When a (110) slab of CuGd (thickness ≈ 12 Å) is calculated with HSE, the calculated band gap is 0.00 eV.

We ran r²SCAN on a (101̄0) slab of ScZr₈ (thickness ≈ 7 Å, indexed as {11-20} in the underlying hexagonal cell, Hf substituted for the outermost Zr) and found that its vacuum work function is 4.23 eV.

We ran MGGAC on a Zn_Sn× center (4-fold site) in Rh₄Sn₃Sr₂Zn (P4̄m2) (30-atom host supercell) and found that its mean density of states in a window of roughly ±0.4 eV centred on EF is 0.425 states/eV per atom.

When Ti substituting for Zr (next to 3 N) in Zr3CN (R3m) (1 in 21) is calculated with GGA-PBEsol, the mean density of states in a window of roughly ±0.4 eV centred on EF is 0.545 states/eV per atom, the spin polarization near EF is -2.50 %, the net spin magnetic moment per cell is 1.388 Bohr magnetons and the highest spin moment of any atom is 0.062 Bohr magnetons.

When Ti substituting for Gd in M-type GdTaO4 (C2/c) (1 in 4) is calculated with GGA-PBEsol (remark: doubtful), the lattice parameter along the a axis is 6.889 angstrom, the lattice constant b is 10.94 angstrom, the unit-cell parameter c is 4.991 angstrom, the mean distance between the dopant and its 8 nearest neighbours is 2.305 angstrom and the volume change per atom is -3.422 %.

When La substituting for Sr in SrAuSbSe3 (P21/m) (1 in 4) is calculated with GGA-PBEsol, the substitution energy E_sub is -0.54 eV.

We ran vdW-DF2 on Sn substituting for Si in LaRhSi (P213) (1 in 8) (remark: doubtful: it includes the strain energy of another functional's geometry) and found that its substitution energy E_sub is 0.73 eV.

We ran GGA-PBEsol on MgRuGa (Amm2) and found that its mean density of states in a window of roughly ±0.2 eV centred on EF is 0.382 states/eV per atom, its VRH shear modulus G is 68.60 GPa, its Young's modulus E in the Hill approximation is 175.7 GPa, its VRH Poisson's ratio is 0.281, its longitudinal acoustic velocity (polycrystalline average) is 5.522 km s⁻¹ and its transverse wave speed cT in a polycrystalline solid is 3.049 km s⁻¹.

We ran r²SCAN on the (010) surface of HfZrSn (Pnma) (9.6 Å film) and found that its ⟨dNN⟩ is 3.001 angstrom, its separation of the film's two opposite outermost atomic planes is 7.368 angstrom and its closest atom–atom distance is 2.980 angstrom.

We ran r²SCAN on the Cu₄La₃Pt₂ (001) surface (C2/m) (8.0-Å-thick slab) and found that its vacuum work function is 3.15 eV.

We ran r²SCAN on the cementite-type CCr₃ (010) surface (13.2-Å-thick slab) and found that its mean density of states in a window of roughly ±0.2 eV centred on EF is 0.895 states/eV per atom.

When Mo2SSe2Te (Cm) is calculated with PET-OMAD-S+D3(BJ) (machine-learned potential), the bulk modulus K is 69 GPa.

We ran r²SCAN on a neutral Sc-on-Y antisite in Y2Sc2BBr5 (C2/m) (30-atom cell) and found that its mean density of states in a window of roughly ±0.4 eV centred on EF is 0.390 states/eV per atom.

When the (100) surface of MoIr4Cu3Al4 (C2) (12.2 Å film) is calculated with vdW-DF, the vacuum work function is 4.47 eV.

When Bi₂CN₁₇ (P1) (two dopants in close proximity) is calculated with r2SCAN+D3(BJ), the lattice parameter along the a axis is 7.491 angstrom, the lattice constant b is 8.862 angstrom, the unit-cell parameter c is 9.982 angstrom and the shortest C–C distance is 1.339 angstrom.

We ran GGA-PBEsol on YFeSi (P4/nmm) and found that its mean density of states in a window of roughly ±0.4 eV centred on EF is 0.942 states/eV per atom.

When the AuPtTi (110) surface (I4mm) (11.8-Å-thick slab) is calculated with HSE (remark: doubtful: it includes the strain energy of another functional's geometry), the surface energy per unit area is 1.60 J m-2.

When the CNP₂Ti₄ (112̄0) surface (P3̄m1) (6.3-Å-thick slab) is calculated with r²SCAN, the mean density of states in a window of roughly ±0.2 eV centred on EF is 0.487 states/eV per atom.

When a Caᵢ× center in AgCa₂ (Pnma) (24-atom host supercell) is calculated with optPBE-vdW, the mean density of states in a window of roughly ±0.4 eV centred on EF is 0.855 states/eV per atom.

When a 2D sheet of CdO₆Sn₅ (Pm) (N = 2 layers) is calculated with r2SCAN+D3(BJ), the cleavage energy Ecl is 0.64 J m-2.

When a Sb_As× center (site 2 of 3) in As₃In₆P₂Sb (P1) (24-atom host supercell) is calculated with r²SCAN, the average outward movement of the atoms coordinating the defect site is 0.116 angstrom and the max. displacement of host atoms is 0.183 angstrom.

We ran GGA-PBEsol on La₂N₂Pd (I4/mmm) and found that its VRH shear modulus G is 55.07 GPa, its Young's modulus E in the Hill approximation is 143.3 GPa, its VRH Poisson's ratio is 0.301, its longitudinal acoustic velocity (polycrystalline average) is 4.942 km s⁻¹, its transverse wave speed cT in a polycrystalline solid is 2.638 km s⁻¹ and its elastic-constant Debye temperature TD is 339.2 K.

We ran HSEsol on HfZn3Al2Ga (C2/m) and found that its mean density of states in a window of roughly ±0.4 eV centred on EF is 0.236 states/eV per atom, its VRH shear modulus G is 57.96 GPa, its Young's modulus E in the Hill approximation is 143.0 GPa, its HfZn₃Ga₃–HfZn₃Al₃ mixing energy (R3̄m endmembers as reference) is -4.989 meV per atom, its VRH Poisson's ratio is 0.234 and its longitudinal acoustic velocity (polycrystalline average) is 4.998 km s⁻¹.

We ran AM05 on V6GeSb (Pm-3) and found that its mean density of states in a window of roughly ±0.4 eV centred on EF is 1.159 states/eV per atom.